First-principles data

Crystal, Case, Method, Remark, Result
reaction Ru(cymene)(chd)* → Ru(cymene)* + chd* on Ru(0001), "chd: 1,3-cyclohexadiene, cymene: p-cymene", harmonic transition-state theory on RPBE//rev-vdW-DF2, "the path may rise further; only an estimate, as no saddle converged; the reactant is unbound in this method, so this means little", log10 of the forward rate constant in s⁻¹ (200 °C) 5.5; log10 of the forward rate constant in s⁻¹ (300 °C) 6.8; log10 of the forward rate constant in s⁻¹ (400 °C) 7.7
the reaction Mo((CH3)3CN)2(N(CH3)2)2* → Mo(CH3C(CH2)(CH3)N)((CH3)3CN)(N(CH3)2)2* + H* on Mo(110) precovered with 4.6 NH per nm², 1.75 nm² cell, harmonic transition-state theory on r²SCAN+rVV10//rev-vdW-DF2, "the same calculation in rev-vdW-DF2 missed its lab check on clean surfaces' barriers; may be too fast, as any rise to the separated fragments isn't counted", "log10 of the forward rate constant in s⁻¹ (200 °C) 5.5; log10 of the forward rate constant in s⁻¹ (300 °C) 6.8; log10 of the forward rate constant in s⁻¹ (400 °C) 7.7; log10 of the reaction probability per collision from the gas (300 °C, if the layer doesn't block it) 0.0"
Mo(HF)(NH)F₂* dissociation to Mo(NH)F₂* + HF* on β-Mo₂N(001) (Mo/N termination), -, harmonic transition-state theory on rev-vdW-DF2, this method missed its lab check on barriers, "log10 of the forward rate constant in s⁻¹ (200 °C) 9.3; log10 of the forward rate constant in s⁻¹ (300 °C) 10.1; log10 of the forward rate constant in s⁻¹ (400 °C) 10.6; log10 of the backward rate constant in s⁻¹ (300 °C, per site at unit coverages) 5.5"
NH₃(ads) → NH₂(ads) + H(ads) on acetylacetonate-covered Ir(111) (3.1 ligands/nm²), "1.61 nm² cell, acac: acetylacetonate", harmonic transition-state theory on r²SCAN+rVV10//rev-vdW-DF2, "the same calculation in rev-vdW-DF2 missed its lab check on clean surfaces' barriers; the layer rearranges into a higher form than its reference, and a lower one may exist; the layer has a lower arrangement that the search missed; the layer rearranges into a lower form than its reference; the search may have missed a lower arrangement of the layer", log10 of the forward rate constant in s⁻¹ (200 °C) 1.0; log10 of the forward rate constant in s⁻¹ (300 °C) 3.2; log10 of the forward rate constant in s⁻¹ (400 °C) 4.7
*CH₃CCH → *CH₃CC + *H over Rh(111), -, harmonic transition-state theory on optB88-vdW//rev-vdW-DF2, the same calculation in rev-vdW-DF2 missed its lab check on barriers, "log10 of the forward rate constant in s⁻¹ (200 °C) 3.4; log10 of the forward rate constant in s⁻¹ (300 °C) 5.2; log10 of the forward rate constant in s⁻¹ (400 °C) 6.5; log10 of the backward rate constant in s⁻¹ (300 °C, per site at unit coverages) 7.4; log10 of the reaction probability per collision from the gas (300 °C) 0.0"
"loss of one H atom from adsorbed CH₃NCH₂ to the surface, forming CH₂NCH₂* and H*, on Si-terminated WSi₂(112) in the tetragonal phase", -, harmonic transition-state theory on optB88-vdW//rev-vdW-DF2, the same calculation in rev-vdW-DF2 missed its lab check on barriers; the surface itself rearranges, log10 of the forward rate constant in s⁻¹ (200 °C) 5.9; log10 of the forward rate constant in s⁻¹ (300 °C) 7.1; log10 of the forward rate constant in s⁻¹ (400 °C) 7.9
reaction ZrBr4* → ZrBr3* + Br* on Si-terminated ZrSi2(021) (axes c < a < b), -, harmonic transition-state theory on r²SCAN+rVV10//rev-vdW-DF2, the same calculation in rev-vdW-DF2 missed its lab check on barriers, "log10 of the forward rate constant in s⁻¹ (200 °C) 10.1; log10 of the forward rate constant in s⁻¹ (300 °C) 10.5; log10 of the forward rate constant in s⁻¹ (400 °C) 10.8; log10 of the backward rate constant in s⁻¹ (300 °C, per site at unit coverages) 2.0; log10 of the reaction probability per collision from the gas (300 °C) 0.0"
the reaction SiH2OCH3* → CH3O* + SiH2* on Si-terminated NbSi2(10-12), -, harmonic transition-state theory on RPBE//rev-vdW-DF2, the surface itself rearranges, log10 of the forward rate constant in s⁻¹ (200 °C) 11.5; log10 of the forward rate constant in s⁻¹ (300 °C) 11.8; log10 of the forward rate constant in s⁻¹ (400 °C) 12.0
CH₃Cl(ads) → CH₃(ads) + Cl(ads) on IrAl(110) with mixed Al/Ir termination, -, harmonic transition-state theory on rev-vdW-DF2, this method missed its lab check on barriers, "log10 of the forward rate constant in s⁻¹ (200 °C) 4.7; log10 of the forward rate constant in s⁻¹ (300 °C) 6.3; log10 of the forward rate constant in s⁻¹ (400 °C) 7.5; log10 of the backward rate constant in s⁻¹ (300 °C, per site at unit coverages) -3.3; log10 of the reaction probability per collision from the gas (300 °C) -5.5"
the reaction CH3CH2C* → CH3CHC* + H* on Co(0001), -, harmonic transition-state theory on rev-vdW-DF2, this method missed its lab check on barriers, "log10 of the forward rate constant in s⁻¹ (200 °C) 7.7; log10 of the forward rate constant in s⁻¹ (300 °C) 8.6; log10 of the forward rate constant in s⁻¹ (400 °C) 9.2; log10 of the backward rate constant in s⁻¹ (300 °C, per site at unit coverages) 8.4"
reaction Ir(Cp)* → Ir(cyclo[CCHCHCHCH])* + H* on Si-terminated IrSi(011) (axes b < a < c), -, harmonic transition-state theory on rev-vdW-DF2, this method missed its lab check on barriers, "log10 of the forward rate constant in s⁻¹ (200 °C) -3.1; log10 of the forward rate constant in s⁻¹ (300 °C) -0.4; log10 of the forward rate constant in s⁻¹ (400 °C) 1.5; log10 of the backward rate constant in s⁻¹ (300 °C, per site at unit coverages) 3.6"
CHC(ads) → C2(ads) + H(ads) on TiN(100) with mixed N/Ti termination, -, harmonic transition-state theory on rev-vdW-DF2, this method missed its lab check on barriers, "log10 of the forward rate constant in s⁻¹ (200 °C) -8.5; log10 of the forward rate constant in s⁻¹ (300 °C) -4.9; log10 of the forward rate constant in s⁻¹ (400 °C) -2.3; log10 of the backward rate constant in s⁻¹ (300 °C, per site at unit coverages) 9.0"
elementary step Si₂H₆(ads) + F(ads) → SiH₃SiH₂(ads) + HF(ads) on the Si-terminated (110) surface of Mo₃Si, -, harmonic transition-state theory on r²SCAN+rVV10//rev-vdW-DF2, the same calculation in rev-vdW-DF2 missed its lab check on barriers; an adsorbate has partly split, "log10 of the forward rate constant in s⁻¹ (200 °C, per site at unit coverages) -0.4; log10 of the forward rate constant in s⁻¹ (300 °C, per site at unit coverages) 1.9; log10 of the forward rate constant in s⁻¹ (400 °C, per site at unit coverages) 3.6; log10 of the backward rate constant in s⁻¹ (300 °C, per site at unit coverages) 6.5"
elementary step H₂* + F* → HF* + H* on TaSi₂(10-12) with Si termination, -, harmonic transition-state theory on RPBE//rev-vdW-DF2, DFT didn't follow the whole path, "log10 of the forward rate constant in s⁻¹ (200 °C, per site at unit coverages) -4.9; log10 of the forward rate constant in s⁻¹ (300 °C, per site at unit coverages) -2.5; log10 of the forward rate constant in s⁻¹ (400 °C, per site at unit coverages) -0.9; log10 of the backward rate constant in s⁻¹ (300 °C, per site at unit coverages) 6.3"
reaction H2O* + O* → 2 OH* on Si-terminated C54-TiSi2(111), -, harmonic transition-state theory on optB88-vdW//rev-vdW-DF2, the same calculation in rev-vdW-DF2 missed its lab check on barriers, "log10 of the forward rate constant in s⁻¹ (200 °C, per site at unit coverages) 12.1; log10 of the forward rate constant in s⁻¹ (300 °C, per site at unit coverages) 12.0; log10 of the forward rate constant in s⁻¹ (400 °C, per site at unit coverages) 11.9; log10 of the backward rate constant in s⁻¹ (300 °C, per site at unit coverages) 11.0"
reaction Ni(iPr-dad)2* → Ni(iPr-dad)* + iPr-dad* on Ni-terminated δ-Ni2Si(100) (axes b < a < c), "iPr-dad: 1,4-diisopropyl-1,4-diazabutadiene", harmonic transition-state theory on rev-vdW-DF2, this method missed its lab check on barriers, "log10 of the forward rate constant in s⁻¹ (200 °C) 1.7; log10 of the forward rate constant in s⁻¹ (300 °C) 3.7; log10 of the forward rate constant in s⁻¹ (400 °C) 5.0; log10 of the backward rate constant in s⁻¹ (300 °C, per site at unit coverages) -17.1; log10 of the reaction probability per collision from the gas (300 °C) 0.0"
"H atom transfer from adsorbed CH₃C(CH₂)CH₃ to the Al-terminated Al₃Ti(110) surface, leaving CH₃C(CH)CH₃*", -, harmonic transition-state theory on r²SCAN+rVV10//rev-vdW-DF2, the same calculation in rev-vdW-DF2 missed its lab check on barriers; the surface itself rearranges, "log10 of the forward rate constant in s⁻¹ (200 °C) 0.1; log10 of the forward rate constant in s⁻¹ (300 °C) 2.0; log10 of the forward rate constant in s⁻¹ (400 °C) 3.3; log10 of the backward rate constant in s⁻¹ (300 °C, per site at unit coverages) 2.7; log10 of the reaction probability per collision from the gas (300 °C) -9.3"
NHCH₂CH₂N(ads) → NCH₂CH₂N(ads) + H(ads) on NiAl(110) with mixed Al/Ni termination, -, harmonic transition-state theory on optB88-vdW//rev-vdW-DF2, the same calculation in rev-vdW-DF2 missed its lab check on barriers, "log10 of the forward rate constant in s⁻¹ (200 °C) 3.9; log10 of the forward rate constant in s⁻¹ (300 °C) 5.6; log10 of the forward rate constant in s⁻¹ (400 °C) 6.8; log10 of the backward rate constant in s⁻¹ (300 °C, per site at unit coverages) 3.9"
*CHC(CF₃)O → *CHC(CF₂)O + *F over Cu(111), -, harmonic transition-state theory on optB88-vdW//rev-vdW-DF2, the same calculation in rev-vdW-DF2 missed its lab check on barriers, "log10 of the forward rate constant in s⁻¹ (200 °C) 3.5; log10 of the forward rate constant in s⁻¹ (300 °C) 5.1; log10 of the forward rate constant in s⁻¹ (400 °C) 6.3; log10 of the backward rate constant in s⁻¹ (300 °C, per site at unit coverages) 10.8"
"TiSi(210) surface reaction SiH₃I* → SiH₃* + I* (Si-terminated slab, cell edges b < c < a)", -, harmonic transition-state theory on r²SCAN+rVV10//rev-vdW-DF2, the same calculation in rev-vdW-DF2 missed its lab check on barriers; it probably has a faster way to split, "log10 of the forward rate constant in s⁻¹ (200 °C) 12.3; log10 of the forward rate constant in s⁻¹ (300 °C) 12.3; log10 of the forward rate constant in s⁻¹ (400 °C) 12.3; log10 of the backward rate constant in s⁻¹ (300 °C, per site at unit coverages) 11.4; log10 of the reaction probability per collision from the gas (300 °C) 0.0"
*Ta(NH)Cl₂ + *H → *Ta(NH)Cl + *HCl step over N-terminated ε-phase TaN(10-11), -, harmonic transition-state theory on r²SCAN+rVV10//rev-vdW-DF2, "the same calculation in rev-vdW-DF2 missed its lab check on barriers; a lower path, on which other bonds change too, may exist; the barrier may be far too high, as the path may not begin at the reactant's lowest pose; the saddle is mainly another motion than the bond's breaking; a reactant or product has no intact minimum", "log10 of the forward rate constant in s⁻¹ (200 °C, per site at unit coverages) -27.3; log10 of the forward rate constant in s⁻¹ (300 °C, per site at unit coverages) -20.0; log10 of the forward rate constant in s⁻¹ (400 °C, per site at unit coverages) -14.8"